Calculated properties

Calculations on Sc2Cl2IBr3 [P1] with rVV10 yield a formation energy of -2.1 eV/atom.
With r²SCAN+SOC, we obtain for NaPd3B [P6/mmm] a formation energy of -0.3 eV/atom.
With r2SCAN meta-GGA, we obtain for In2NP [P3m1] a formation energy of -0.1 eV/atom.
Calculations on LaNiAs [P63/mmc] with TM yield a formation energy of -1.1 eV/atom.
Calculations on AlYPd2 [P4/mmm] with HSE06 hybrid DFT yield a formation energy of -1.0 eV/atom.
Calculations on Cs5NaH4F2 [Cmmm] with SevenNet-l3i5 (machine-learned potential) yield a formation energy of -0.9 eV/atom.
With SCAN+rVV10, we obtain for SrCaS₂ [R-3m] a formation energy of -2.5 eV/atom.
Calculations on GaPV2O8 [C2/m] with WC (remark: doubtful: it includes the strain energy of another functional's geometry) yield a formation energy of -2.1 eV/atom.
With r2SCAN meta-GGA, we obtain for CsKCd₂As₂ [P-3m1] a formation energy of -0.5 eV/atom.
With HSE06 hybrid DFT, we obtain for KBiSTe [R3m] a formation energy of -0.7 eV/atom.
With HSE06 hybrid DFT, we obtain for Sr2TiZrO6 [C2/m] a formation energy of -3.3 eV/atom.
With PET-OMat-S (machine-learned potential), we obtain for VMoIrAu [Pmmm] a formation energy of -0.1 eV/atom.
Calculations on lanthanum orthoarsenate (LaAsO₄) [I4₁/a] with DFT-LDA (remark: doubtful: it includes the strain energy of another functional's geometry) yield a formation energy of -2.7 eV/atom. When LaAsO4 (P21/c) is measured, the formation enthalpy is -1556.9 kJ/mol (298 K).
With MS-B86bl, we obtain for Sc₃RuLiAg [I4/mmm] a formation energy of -0.3 eV/atom.
Calculations on CaZnAg4 [F-43m] with DFT-LDA yield a formation energy of -0.1 eV/atom.
With DFT (PBEsol), we obtain for InAl₂P₂Bi [P3m1] a formation energy of -0.1 eV/atom.
Calculations on MgZn₂Te₃ [P3m1] with HSE06 hybrid DFT (remark: doubtful: it includes the strain energy of another functional's geometry) yield a formation energy of -0.7 eV/atom.
Calculations on NaSr₂LaS₄ [P2/m] with HSE06 hybrid DFT yield a formation energy of -2.2 eV/atom.
With r2SCAN meta-GGA, we obtain for Y3FeSb [Pm-3m] a formation energy of -0.2 eV/atom.
With DFT-LDA, we obtain for scandium orthoaluminate (ScAlO₃) [P2₁/m] a formation energy of -3.6 eV/atom.
With PET-OMAD-S (machine-learned potential), we obtain for Mg2Ge4S3Se3 [Cm] a formation energy of -0.6 eV/atom.
Calculations on Cs₅HBr₃F [Cm] with r²SCAN+SOC yield a formation energy of -1.9 eV/atom.
Calculations on Ge₄TeSeS₄ [P1] with N12 (remark: doubtful: it relaxed to a cell whose proportions differ from the given one's by over 8%) yield a formation energy of -0.2 eV/atom.
Calculations on YGa₆AlN₈ [P-42m] with PET-OMAD-S (machine-learned potential) yield a formation energy of -0.8 eV/atom.